Calculated properties

According to r2SCAN+rVV10, Sn2Bi (Fmmm) has a cell volume per atom of 29.4 A^3/atom.
At the r²SCAN level, Pt14CuIn (Amm2) shows a cell volume per atom of 15.3 A^3/atom.